Simulation summary

Task: estimate the transition-state theory on HSE06-D3(BJ)//r2SCAN+rVV10 result for the reaction [C2H3O2]* + Zr(NMe2)4 → NMe2* + [C2H3O2]Zr(NMe2)3 (Zr(NMe2)4 = tetrakis(dimethylamido)zirconium) at a full inhibitor layer of acetic acid (bound by AcOH + OH* → C2H3O2* + H2O; 3.4 per nm²) on amorphous SiO$_{2}$ with 4.1 OH per 100 Å² of surface (1.45 nm² cell, gas at 10 Pa) (remark: not checked against measurements; from a constrained structure, not a true saddle; one patch of a glass that a learned potential made; the slab has a lower form; with estimated vibrations).
Answer: Arrhenius activation energy for reaction from the adsorbed state (250 °C) 0.45 eV, log10 of the first-order rate constant for reaction of the adsorbed species, in s⁻¹, at 250 °C 8.8, log10 k$_{r}$ (reverse reaction, k$_{r}$ in s⁻¹) at 250 °C 4.4 and log10 of the fraction of impinging molecules that react at 250 °C -4.9